DFT results

| Formula | Space group | Case | Functional | Remark | Result |
|---|---|---|---|---|---|
| H at the coincidence interface of Ru(0001) with Ta-terminated WC-type TaN(0001) | - | most stable site, one solute atom per 1.01 nm², matched at 16:13 surface cells, rotated by 13.9°, TaN strained by 2.2% and 2.2% | DFT-r2SCAN | an idealized interface, with no sites tried inside the TaN | closest H-Ta separation at the solute atom 1.89 Å; closest H-N separation at the solute atom 2.54 Å; closest H-Ru separation at the solute atom 2.56 Å; Bader charge of the H solute -0.59 e; Voronoi volume of the H solute 10.0 Å³ |
| bcc Mo Σ9 (221)[1-10] symmetrical tilt grain boundary containing Ru | - | 1.12 solute atoms/nm² | RPBE | the same calculation in r2SCAN missed its lab check | segregation energy at the most favorable segregation site, referenced to the lowest-energy bulk Mo site (negative means segregation is favorable) -1.31 eV |
| gaseous PH2(OEt) | - | name: ethoxyphosphine | r2SCAN-D4//ωB97X-D3(BJ) | not checked against measurements | VIE 9.64 eV; adiabatic ionisation energy 8.51 eV |
| gaseous MoCl3(OiPr)⁻ | - | quartet, anion of: trichloro(isopropoxo)molybdenum | ωB97X-D3(BJ) | - | Mo Hirshfeld charge 0.49 e; lowest Hirshfeld (stockholder) charge at any one chlorine centre -0.42 e; highest net charge on an individual chlorine atom from Hirshfeld population analysis -0.35 e; Hirshfeld charge of the isopropoxy group -0.32 e; Hirshfeld spin on Mo 2.50; lowest Hirshfeld spin population among the chlorine atoms 0.11 |
| C | Fd-3m, No. 227 | substitutional O atom, 1×10^20 uncharged defects per cm³, each with 2 unpaired electrons | r2SCAN + T-matrix and Boltzmann transport | this method missed its lab check; leaves out scattering by the defect's spin or reorientation | lattice thermal conductivity κL at 200 K 1660 W/mK; lattice thermal conductivity κL at 400 K 594 W/mK; lattice thermal conductivity κL at 600 K 467 W/mK |
| Ru(01-16) | P63/mmc, No. 194 | miscut from (0001), without reconstruction | RPBE on rescaled PBEsol geometries | not checked against measurements | surface energy 2.70 J m-2 |
| pristine Cu(111) | - | reaction [C2H5O]* + HfCp(NMe2)3 → NMe2* + [C2H5O]Hf(C5H5)(NMe2)2 (HfCp(NMe2)3 = (cyclopentadienyl)tris(dimethylamido)hafnium) at a full inhibitor layer of ethanol (bound by EtOH → C2H5O* + ½ H2; 4.7 per nm²), less one molecule per cell,, cell footprint 1.48 nm², gas pressure set to 10 Pa | transition-state theory on optB88-vdW//r2SCAN+rVV10 | not checked against measurements; with estimated vibrations | Ea,des of the gaseous product at 250 °C (Arrhenius) 1.10 eV; log10 k in s⁻¹ for the product desorption step at 250 °C 8.0 |
| alpha-Al2O3 | R-3c, No. 167 | In atom occupying an Al lattice site, charge +1, spin 1/2, about C1 symmetry, nucleus: Al with 6 O at 1.85 to 1.97 Å, 3.23 Å from the atom with the most spin | r2SCAN on HSE06 geometries | the isotropic part lacks core polarization | isotropic component of the aluminum-27 hyperfine interaction -6.80 MHz; ²⁷Al anisotropic hyperfine constant b (A∥ = a + 2b) 0.48 MHz |
| rutile TiO2 with 2 Sb for Ti and 2 N for O in 8 formula units | - | lowest arrangement found, stress-free, space group Imm2, the ideal rutile cell's axes a ≤ b, single domain at 0 K and fixed strain | DFT (LDA) | the same calculation in r2SCAN+rVV10 missed its lab check; functionals disagree on whether it's polar; the cell is polar, so this may be a frozen ferroelectric's response; undoped rutile TiO2 comes out much too soft | orientationally averaged static dielectric constant 152; εs along a 199; static εr along b 199; static relative permittivity along the c axis 58.1 |
| gaseous SiFClBr | - | name: bromochlorofluorosilyl radical | r2SCAN-D4//ωB97X-D3(BJ) | - | adiabatic ionisation energy 8.15 eV |
| the reaction CH3C* → CH3* + C* on Si-terminated C54-TiSi2(111) | - | - | harmonic transition-state theory on RPBE//rev-vdW-DF2 | - | log₁₀ of the forward rate constant kf (s⁻¹) at 200 °C 0.2; log₁₀ of the forward rate constant kf (s⁻¹) at 300 °C 2.5; log₁₀ of the forward rate constant kf (s⁻¹) at 400 °C 4.1 |
| wurtzite BeO with Mg on 25% of the cation sites | - | stress-free, one quasi-random Be36Mg12O48 cell | DFT-PBEsol | not checked against measurements | static k value perpendicular to the c-axis at fixed strain 7.75; εzz (static, z ∥ c) at constant strain 9.46; εxx^∞ (x ⊥ c) 3.12; ε∞,∥ 3.18 |